Within HSE06+D3(BJ), As2 S2 Se1 (Cm) (remark: doubtful: it includes the strain energy of another functional's geometry) is found to have a mixing enthalpy with respect to C2/m As2Se3 and C2/m As2S3 of 9.792 meV/atom.